When MnCoNiSn [#129] is calculated with r2SCAN, the V/N is 13.5 Å³ per atom.

We ran r2SCAN on the (01-15) face of Hf$_{2}$Mn$_{3}$Ir [#166] and found that its surface formation energy is 2.23 J m⁻².

When Ca$_{2}$MgTeO$_{6}$ [#12] is calculated with HSE06, the calculated E$_{g}$^dir is 5.16 eV.

When Mg$_{3}$Pt$_{3}$Zn$_{2}$ [#193] is calculated with r2SCAN, the enthalpy of formation is -0.66 eV atom⁻¹.

When CsTbZnSe$_{3}$ [#63] is calculated with r2SCAN+rVV10, the calculated density is 5.52 g/cm³ and the energy relative to the most stable decomposition products is -25 meV per atom. In experiments on it, the density is 5.493 g/cm³ (orthorhombic, 153 K, X-ray density).

When Ba2VN3 [Cmce] is calculated with r2SCAN, the enthalpy of formation is -1.30 eV atom⁻¹.

When Sc3Te [Cmcm] is calculated with PBEsol, the calculated density is 4.78 g/cm³, the energy relative to the most stable decomposition products is 10 meV per atom and the DOS(E$_{F}$) is 1.12 per eV per atom.

We ran r2SCAN on the (107) face of La$_{3}$Rh$_{4}$Ge$_{4}$ [#71] and found that its workfunction is 3.72 eV.

When Ge (start: r²SCAN) is calculated with GW (G0W0@r2SCAN), the calculated energy gap is 0.71 eV.

We ran an independent-particle absorption spectrum (r2SCAN, shifted to HSE06's gap) on PrOS [Cmce] (gap: HSE06, wavelength: 589, thickness: 500) (remark: 4f levels left out) and found that its calculated absorption onset relative to the band gap is 0.73 eV, its real refractive index (589 nm) is 2.37 and its Δn at 589 nm is 0.273.

We ran r2SCAN on In$_{4}$SnO$_{8}$ [#12] and found that its magnetic moment is 0.00 μB per atom.

When Zr7NbPd16Ga8 [Fm-3m] is calculated with r2SCAN, the calculated density is 9.48 g/cm³, the energy relative to the most stable decomposition products is 71 meV per atom, the crystal binding energy relative to isolated atoms is 4.90 eV atom⁻¹ and the DOS(E$_{F}$) is 0.65 per eV per atom.